crystal & space group & theory & remark & result & observed \\
\hline
orthorhombic Tl$_3$TaTe$_2$Se$_2$ & No. 42 & HSE06+D3 & - & computed least direct gap 1.70 eV; density 7.67 g/cm³; energy above competing phases 104 meV/atom & - \\
anatase-type stannic oxide & - & r2SCAN & - & computed least direct gap 2.75 eV & SnO2 (P42/mnm): band gap = 3.5 eV (approximate) \\
Zr3N3Br2Cl & C2/m & HSE06 & - & computed least direct gap 2.46 eV & - \\
monoclinic K$_4$Na$_5$Lu$_9$O$_{18}$ & No. 12 & PBEsol & - & computed least direct gap 3.53 eV & - \\
PbTi2SnO6 & C2/m & HSE06 & - & computed least direct gap 2.68 eV & - \\
tetragonal Y$_2$O$_2$BrCl & No. 99 & HSE06+D3 & - & computed least direct gap 6.07 eV; density 5.17 g/cm³ & - \\
orthorhombic BaAuP & No. 63 & HSE06 & - & computed least direct gap 0.22 eV & - \\
Li3BiS4 & P63/mmc & HSE06 & - & computed least direct gap 1.94 eV & - \\
rhombohedral LaAgO$_2$ & No. 166 & BEEF-vdW & - & computed least direct gap 3.37 eV & - \\
monoclinic strontium selenite & No. 11 & HSE06 & - & computed least direct gap 4.96 eV & - \\
RbCaH3 & Pm-3m & HSE06 & - & computed least direct gap 4.46 eV & - \\
β-BaZn2As2 & I4/mmm & HSE06 & - & computed least direct gap 0.76 eV & - \\
orthorhombic K$_2$NiAs$_2$ & No. 63 & HSE06 & - & computed least direct gap 1.40 eV & - \\
Na3Mg2SbO6 & C2/m & r2SCAN+rVV10 & - & computed least direct gap 4.30 eV & - \\
Cs2AgRhCl6 & Fm-3m & HSE06 & - & computed least direct gap 2.28 eV & - \\
tetragonal K$_2$BaO$_2$ & No. 115 & HSE06 & - & computed least direct gap 3.45 eV & - \\
rhombohedral Mg$_2$AlTaO$_6$ & No. 146 & r2SCAN & - & computed least direct gap 5.19 eV & - \\
monoclinic copper aluminum sulfide & No. 8 & HSE06+D3 & - & computed least direct gap 2.31 eV; density 3.58 g/cm³; energy above competing phases 62 meV/atom & CuAlS2 (chalcopyrite, I-42d): band gap = 3.5 eV (298 K), density = 3.47 g/cm³ \\
rhombohedral Ca$_3$Pb$_2$Bi$_2$O$_{12}$ & No. 148 & HSE06 & - & computed least direct gap 2.75 eV & - \\
TlCu2ICl2 & P21/m & HSE06 & - & computed least direct gap 3.31 eV & - \\
tetragonal TlAl$_3$P$_2$Se$_2$ & No. 119 & HSE06 & - & computed least direct gap 2.45 eV & - \\
orthorhombic Cs$_2$SnI$_2$Cl$_2$ & No. 42 & HSE06 & - & computed least direct gap 2.12 eV & Cs2SnI2Cl2 (I4/mmm): optical gap = 2.62 eV (powder, diffuse reflectance) \\
cubic holmium oxyfluoride & No. 216 & HSE06 & 4f levels left out & computed least direct gap 7.75 eV & - \\
tetragonal Na$_2$BaSiTe$_4$ & No. 121 & HSE06 & - & computed least direct gap 1.27 eV & - \\
tetragonal cadmium(II) bromide & No. 122 & HSE06 & - & computed least direct gap 3.74 eV & CdBr2 (R-3m): band gap = 4.47 eV \\
tetragonal lanthanum silver oxysulfide & No. 129 & HSE06 & - & computed least direct gap 2.41 eV & - \\
monoclinic Na$_4$B$_2$O$_5$ & No. 15 & r2SCAN & - & computed least direct gap 4.23 eV & - \\
Na2B3N3S & P321 & HSE06 & - & computed least direct gap 3.18 eV & - \\
rhombohedral BaTiO3 & R3m & HSE06 & - & computed least direct gap 4.14 eV & BaTiO3 (tetragonal, P4mm): smallest direct gap = 3.13 eV (single crystal, 298 K, from k^2 extrapolation, optical absorption edge) \\
monoclinic LiNbOCl$_4$ & No. 5 & HSE06 & - & computed least direct gap 3.74 eV & - \\
monoclinic Ga$_4$Zr$_2$SnO$_{12}$ & No. 12 & HSE06 & - & computed least direct gap 4.38 eV & - \\
tetragonal lithium oxychloride & No. 129 & HSE06 & - & computed least direct gap 6.20 eV & - \\